Q: What does r2SCAN on HSE06 geometries give for Au replacing In in bixbyite In$_{2}$O$_{3}$ (Ia$\bar{3}$, No. 206) (charge +1, spin 1/2, on the In site with 6 O at a mean 2.18 Å, about Ci symmetry, nucleus: Au with 6 O at 2.03 to 2.27 Å, part of the defect and with the most spin) (remark: transition-metal guests' couplings missed their lab check; this charge is never the stable one; the orbital term is left out, and may be large)?
A: The ¹⁹⁷Au isotropic hyperfine coupling constant is -20.1 MHz and the ¹⁹⁷Au hyperfine anisotropy parameter (A$_{∥}$ − a$_{iso}$)/2 is 15.9 MHz.

Q: What does PBEsol on HSE06 geometries give for the In–Au complex (In$_{Si}$–Au$_{Si}$) in diamond cubic Si (Fd$\bar{3}$m, No. 227) (charge +1, spin 1/2, about Cs symmetry, nucleus: Au with 3 Si at 2.40 to 2.43 Å and 1 In at 2.73 Å, part of the defect, 2.4 Å from the atom with the most spin) (remark: transition-metal guests' couplings missed their lab check)?
A: The ¹⁹⁷Au isotropic hyperfine coupling constant is -11.2 MHz and the ¹⁹⁷Au hyperfine anisotropy parameter (A$_{∥}$ − a$_{iso}$)/2 is 11.7 MHz.

Task: estimate the DD-PBE0 on HSE06 geometries result for Au replacing Mg in rock-salt MgO (charge +1, spin 1, about Oh symmetry, nucleus: Au with 6 O at 2.17 Å, part of the defect and with the most spin) (remark: transition-metal guests' couplings missed their lab check; the orbital term is left out, and may be large).
Answer: ¹⁹⁷Au isotropic hyperfine coupling constant -173 MHz and ¹⁹⁷Au hyperfine anisotropy parameter (A$_{∥}$ − a$_{iso}$)/2 0.00 MHz